Task: estimate the r²SCAN+rVV10 result for C11H12N2O2 in P-1.
Answer: atomic volume 8.6 Å^3/atom

Task: estimate the DFT-r2SCAN result for GeN₃Y₄ in #194.
Answer: Re εr at 633 nm wavelength -1.8 and imaginary permittivity ε″ at 633 nm 6.7

Task: estimate the r²SCAN+U shifted to the HSE06 gap result for KO₈S₂V in #12.
Answer: static index of refraction (electronic only) 1.63, ε∞ 2.67, index of refraction at 589 nm 1.65, zero-frequency electronic birefringence Δn(0) 0.051, optical birefringence at 589 nm 0.061 and Vd 42

Task: estimate the DFT-r2SCAN result for K2BaYF8 in I-4m2.
Answer: closest Y–F contact distance 2.29 Å, closest Ba–F contact distance 2.65 Å and closest K–F contact distance 2.68 Å